Computed values

| formula | symmetry | case | theory | ⟨dNN⟩ [angstrom] | smallest first-neighbour distance of aluminum [angstrom] | maximum first-shell Al–neighbour separation r_max [angstrom] |
|---|---|---|---|---|---|---|
| hcp Al | P63/mmc | +1.8% shear strain between [0001] and [11-20] | DFT (r2SCAN) | 2.811 | 2.811 | 2.852 |